Simulation summary

| Formula | Method | Fermi level at 300 K [eV] |
|---|---|---|
| c-GaN:Mg ([Mg] = 10^17 cm⁻³, growth temperature 1200 °C, anion share 1) | r2SCAN | 0.184 |